Simulation summary

* Ge2Sb2Se5 in P-3m1, (0001) face, outermost layer Se, subsurface Sb: r2SCAN+rVV10 work of cleavage 20.0 meV/Å^2, scalar surface stress ½ Tr f (positive if tensile) 0.1 N/m
* calcium bismuth tantalate (CaBi2Ta2O9) in Cmc21, Mn incorporated on the Ta sublattice (Mn_Ta): r2SCAN with HSE06 band edges (remark: further charges may be stable) ZPL energy for hole capture by the -2 charge state 2.60 eV, lattice relaxation energy for hole capture by the -2 charge state 1.06 eV, ⟨ħω⟩ (h⁺ capture, initial q = -2) 74 meV, lower limit on the Huang–Rhys factor for hole capture by a center of charge -2 14.2, classical hole capture barrier (q = -2) 0.56 eV, emission peak energy for radiative hole capture in charge state -2 1.54 eV
* Bi2Cu2O2TeSe in P4mm, (101) face, outermost layer Bi, subsurface O, from the bulk band edges: r2SCAN ionization energy 3.75 eV
* GaSeCl in Pmn21: r2SCAN+rVV10 heat of formation -1.03 eV atom⁻¹
* K3PaSn2S6 in C2/m, Sn antisite on the Pa site (Sn_Pa): r2SCAN+rVV10 with HSE06 band edges (0/1−) thermodynamic transition level above the valence band edge 0.02 eV, (0/1−) thermodynamic transition level below the conduction band edge 2.04 eV
* Li2MgBr4 in Cmmm, Mg antisite on the Li site (Mg_Li): r2SCAN with HSE06 band edges (remark: further charges may be stable) number of singly occupied orbitals in the +1 charge state 0.00, number of singly occupied orbitals in the 0 charge state 1
* Cu2HgSnSeS3 in Cm: r2SCAN with HSE06 band edges p-type limit of E_F − E_V 0.18 eV, n-type pinning energy below the conduction band minimum -0.16 eV
* Ag2ZnFeF7 in Imma, (110) surface, ending in half a plane of F over F and F, from the bulk band edges: r2SCAN+U ionization energy 6.61 eV